DFT results

At the r2SCAN+rVV10 level, a Cl atom (bonded to Hf, and to 2 Zn of the surface) of intact adsorbed HfCl4 on fluorinated wurtzite-phase ZnO(10-10) carrying 11.9 F/nm² (θ = 0.75 nm⁻²) (remark: the surface is metastable, as it has a lower form; at best metastable, as a reacted form is lower; a bond of the surface opens) shows a Cl-Hf bond distance of 2.67 Å, a d_min(Cl_ads–Zn_surf) of 2.41 Å, a largest Cl(adsorbate)–Zn(surface) bond distance of 2.51 Å and a height relative to the topmost heavy atom of the surface before adsorption of 0.4 Å.
At the r2SCAN-D4/SMD//B3LYP-D4 level, the aqueous cleavage of the Si-O bond of Si(OH)2F-OSiH3 (a cluster model of SiO2) by HF2⁻ (4 further explicit waters, etchant at 1 mol/L, associative path) (remark: this method missed its lab check) shows a Gibbs free energy of association of the separated reactants into the reactant complex at 25 °C of 1.7 kJ/mol, an activation free energy from the separated reactants to the first transition state (Si–F bond formation) at 25 °C of 17.1 kJ/mol, a ΔG for forming the first intermediate, an adduct, from the separate reactants at 25 °C of -0.9 kJ/mol, a Gibbs free energy change from the separated reactants to the second intermediate, an adduct, at 25 °C of 21.8 kJ/mol, a ΔG(TS3, Si–O cleavage) vs. separated reactants at 25 °C of 23.6 kJ/mol and a Gibbs energy ΔG of the post-reactive complex relative to the reactants at infinite separation (25 °C) of -9.6 kJ/mol.
According to RPBE, Si diffusion along the coincidence interface of Mo(001) with TiN(001) (8:9 coincidence cell, rotation angle 45°, TiN strained by -0.7% and -0.7%) (remark: the same calculation in r2SCAN missed its lab check; an idealized interface) has a Si–V pair migration energy along [010] (Mo sites) of 2.51 eV, a Si–V pair migration energy along [-100] (Mo sites) of 2.51 eV, a migration energy of the Si interstitial or interstitialcy along [010] of 2.23 eV and a migration energy of the Si interstitial or interstitialcy along [-100] of 2.23 eV.
According to r2SCAN on HSE06 geometries, the La_Zr–Y_Zr center in ZrSiO4 (I4_1/amd) (charge 0, spin 1, about C1 symmetry, nucleus: Si with 4 O at 1.60 to 1.62 Å, 6.5 Å from the atom with the most spin) (remark: the defect's images may have set the spin's place) has an atomic spin population (Voronoi partitioning) of -0.015 electrons.
At the PBEsol on HSE06 geometries level, Ti on Mg's site next to a vacancy of Mg in MgO (Fm-3m) (charge -1, spin 1/2, about Cs symmetry, nucleus: O with 1 Ti at 2.00 Å and 4 Mg at 2.00 to 2.11 Å, 2.0 Å from the atom with the most spin) shows an isotropic ¹⁷O HFCC of 3.23 MHz, a ¹⁷O dipolar hyperfine coupling T (A∥ = a_iso + 2T) of -4.03 MHz, an electric quadrupole interaction constant eQV_zz/h of O-17 of 1.14 MHz and an atomic spin population (Voronoi partitioning) of 0.023 electrons.
According to r2SCAN on HSE06 geometries, Ba on Hf's site next to Ti on Hf's site in monoclinic HfO2 (P21/c) (charge -3, spin 1/2, about C1 symmetry, nucleus: O with 1 Ti at 1.83 Å, 1 Hf at 2.03 Å and 1 Ba at 2.40 Å, 1.83 Å from the atom with the most spin) has an electric quadrupole interaction constant eQV_zz/h of O-17 of 2.11 MHz and an atomic spin population (Voronoi partitioning) of -0.019 electrons.
At the RPBE level, LiF (Fm-3m) (under [111] uniaxial tensile stress) (remark: past the first instability in r2SCAN) shows a true tensile stress at 32.5% strain of 27.7 GPa, a true tensile stress at 35% strain of 28.4 GPa, a true tensile stress at 37.5% strain of 29.0 GPa, a true tensile stress at 40% strain of 29.4 GPa, a true tensile stress at 42.5% strain of 29.7 GPa and a true tensile stress at 45% strain of 29.9 GPa.
According to r2SCAN+rVV10, a 3-atom Bi cluster on Si(111), with one CH3 on each top Si atom (unreacted with the surface) (remark: this method missed its lab check) has a heaped or upright form energy, taken relative to the flat-lying form of 0.08 eV.
At the harmonic transition-state theory on rev-vdW-DF2 level, the reaction RuCl4* → RuCl3* + Cl* on Ru(0001) precovered with 7.9 NH per nm² (1.02 nm² cell) (remark: this method missed its lab check on clean surfaces' barriers; no saddle, and the path may rise further; may be too fast, as any rise to the separated fragments isn't counted) shows a log10 k_fwd (s⁻¹) at 200 °C of 10.2, a log10 k_fwd (s⁻¹) at 300 °C of 10.7, a log10 k_fwd (s⁻¹) at 400 °C of 11.1 and a log10(sr) at 300 °C, with sr the reactive sticking coefficient without blocking by the layer of 0.0.
At the RPBE//rev-vdW-DF2 level, the reaction Al(N(CH3)2)Cl* → Al(N(CH3)2)* + Cl* on Al-terminated Ni2Al3(10-11) shows an energy barrier for the surface reaction from the adsorbed initial state of 0.61 eV.
According to PBE0-D3(BJ)/SMD//B3LYP-D4 with no outer waters, the aqueous conversion of [TeO(C3H3O4)2(OH)3]⁻ (octahedral, singlet, ligand bound by 2 carboxyl O, protonated at carboxyl O ×2) to [Te(C3H2O4)(C3H3O4)(OH)4]⁻ (octahedral, singlet, ligand bound by 2 carboxyl O, protonated at carboxyl O) (balanced by liquid water; ligand, in any protonation state: malonate) (remark: not checked against measurements) has a Gibbs energy change under standard-state conditions at 25 °C of 14.2 kJ/mol.
At the HSE06 ΔSCF on r2SCAN geometries level, an In atom (with a share of the trapped electrons; neighbours O at 2.12, 2.17, 2.29 and 2.48 Å; nearest metal Ga at 2.58 Å; 2.09 Å from the defect) at an O vacancy holding one H (charge -1; as H on metal; the missing O was bonded to 1 In and 2 Ga; nearest metals Ga at 1.8 Å, In at 2.1 Å, Ga at 2.1 Å, Ga at 3.4 Å and Ga at 3.6 Å) in amorphous InGaO_x (In/Ga = 1/5) (remark: not checked against measurements; a learned potential made the glass; metals trap two of the electrons, and in HSE06 such forms are almost never as stable as charge +1; without the cell's charged background, about 0.2 eV higher per unit of positive charge) shows an In 3d core-level shift (CLS) from the mean In binding energy in the pristine film of -1.00 eV.